Computed values

- Ag₃V₂Ti₄O₁₃ in C2/m: PBE+U magnetic moment 0.14 μB per atom
- NbMo₂TiO₈ in Immm, on the lattice of TiV2NbO8: optB88-vdW calculated band gap 0.00 eV
- In5AlP6 in P3m1: PET-OMat-S (machine-learned potential) shear modulus (Hill average) 32.93 GPa, Young's modulus (Hill average) 83.82 GPa, elastic constant C11 110.9 GPa, elastic constant C12 39.87 GPa, elastic constant C13 32.03 GPa, elastic constant C33 123.5 GPa
- LiSbSe₂, nanosheet, +1% biaxial strain in its plane: HSE06+D3(BJ) (remark: doubtful: the gap is so narrow that the bands may be crossed or inverted) calculated band gap 0.14 eV
- TaBiSr₂O₆ in Pmm2, at 2 GPa: vdW-DF2 calculated band gap 1.77 eV
- Co₇Rh in C2/m, +1% uniaxial strain along [001]: DFT-PBEsol longest distance from Co to its first shell of neighbours 2.555 Å, mean transverse strain -0.284 %
- HfSnO4 in Cmmm, +2% uniaxial strain along [010], other dimensions held: DFT-PBEsol electron effective mass 0.32 electron masses
- orthorhombic FeS₂: DFT-PBE calculated smallest direct gap 1.157 eV
- Tl₄O₃, nanosheet: DFT-PBEsol electron affinity 3.62 eV
- InCuSe₂ in I4₁/amd: DFT (r2SCAN) density of states within about 0.2 eV of the Fermi level 0.427 states/eV per atom, energy relative to the I-42d structure 208.3 meV/atom
- Si2CGe in P3m1: SevenNet-0 (machine-learned potential) (remark: doubtful: it relaxed to a cell whose proportions differ from the given one's by over 8%) volume 14.8 Å³ per atom
- InBN₂ in R3̄m: DFT-PBE (remark: doubtful) mean electronic relative permittivity 15.74, long-wavelength refractive index (mean over directions) 3.967
- β-quartz GeO2 in P6222: DFT-PBE (remark: doubtful) hole mass (harmonic mean over directions) 3.572 m_e
- CoIrMo₂ in P3m1: r2SCAN+rVV10 density of states within about 0.2 eV of the Fermi level 0.796 states/eV per atom, mean Fermi velocity 4.076 10⁵ m/s, spin polarisation near the Fermi level -16.19 %, largest spin moment on one atom 1.525 μB
- Ga2AlNAs2 in P3m1: DFT-PBE bulk modulus 80 GPa
- W3ReS8 in P-6m2, at 4.5 GPa: optB88-vdW density of states within about 0.4 eV of the Fermi level 0.253 states/eV per atom
- LiSbO₂ in R3̄m: HSE06@PBE calculated band gap 1.43 eV
- LaTiNO2 in Pmma: SevenNet-l3i5 (machine-learned potential) formation energy -2.69 eV per atom
- ordered W₀.₅Mo₀.₅N in Cc, +1% biaxial strain in the (010) plane: DFT (r2SCAN) lattice constant a 5.798 Å, lattice constant b 9.954 Å, lattice constant c 5.716 Å, density 12.40 g/cm³, mean distance to the nearest neighbour 2.160 Å, shortest distance from Mo to its first shell of neighbours 2.139 Å
- ordered Sn₀.₁₂₅Ge₀.₁₂₅Si₀.₇₅ in R3m: DFT (LDA) formation energy 0.07 eV per atom
- Zn7S4Se3 in R3m, R3m order with 14% unlike pairs: PET-MAD-S 1.6 (machine-learned potential) energy relative to the R3m order with 29% unlike pairs -0.631 meV/atom
- Fe2OF3 in Cmcm, -0.5% biaxial strain in the (001) plane: LDA+U (remark: not the ground state) density of states within about 0.4 eV of the Fermi level 0.336 states/eV per atom, spin polarisation near the Fermi level -100 %, largest spin moment on one atom 4.063 μB
- Al₂YLaO₆ in R32, +0.5% biaxial strain in the (0001) plane: DFT-PBE energy relative to the unstrained cell 0.627 meV/atom, mean in-plane stress, positive in tension 2.173 GPa
- ZnGe₂SnO₅ in P3m1: rev-vdW-DF2 volume 14.9 Å³ per atom
- AgCuCl₂ in P4/mmm, on the lattice of NaAgCl2: DFT-PBE lowest optical phonon at the zone centre (negative if imaginary) -126.1 cm⁻¹
- NbYO₂Se₂ in P4̄m2: DFT-PBE (remark: without LO-TO splitting) highest zone-center phonon 312 cm⁻¹
- MgCdSnGeO6 in R3, -1% uniaxial strain along [1-100]: DFT-PBEsol lattice constant a 5.217 Å, lattice constant c 13.82 Å, density 6.441 g/cm³, mean distance to the nearest neighbour 1.967 Å, shortest distance from Cd to its first shell of neighbours 2.159 Å, longest distance from Cd to its first shell of neighbours 2.166 Å
- SnF₂ in Fm3̄m, on the lattice of PbF2: DFT-PBEsol lowest optical phonon at the zone centre (negative if imaginary) -66.10 cm⁻¹, mean electronic relative permittivity 3.807, long-wavelength refractive index (mean over directions) 1.951, birefringence (extraordinary less ordinary index) 0.000
- AlInPAs in P3m1, +3% uniaxial strain along [11-20]: PET-MAD-S 1.6 (machine-learned potential) energy relative to the unstrained cell 6.076 meV/atom, uniaxial stress, positive in tension 2.655 GPa
- Hf2Si2SeS in P4mm, +1.5% uniaxial strain along [001]: MACE-MPA-0 (machine-learned potential) energy relative to the unstrained cell 1.470 meV/atom, uniaxial stress, positive in tension 1.683 GPa
- SSeI₄ in Cmmm: rev-vdW-DF2 (remark: without LO-TO splitting) highest zone-center phonon 263 cm⁻¹
- PbGaCu₆ in Pmm2: DFT-PBEsol density of states within about 0.2 eV of the Fermi level 0.292 states/eV per atom